crystal & system & method & remark & result \\
\hline
amorphous SiO$_2$ (1.4 free OH per nm²) & reaction Si* + CF3COOH(g) → Si(CF3COO)* + H* (on O) at a top Si atom (originally bonded to 4 O), 1.45 nm^2 surface supercell & ωB97M-V//r2SCAN+rVV10 & not checked against measurements; one patch of a glass that a learned potential made; the site is in a strained three-membered ring; the surface is metastable, as it has a lower form & reaction energy of ligand uptake -1.66 eV \\
surface reaction cyclo[C(CHCH$_2$)CHCHCHCH](ads) → cyclo[C(CHCH$_2$)CCHCHCH](ads) + H(ads) on IrSi(011) (Si termination, b < a < c setting) & - & rev-vdW-DF2 & this method missed its lab check & forward barrier E$_a$,fwd, referenced to the adsorbed reactant 1.19 eV \\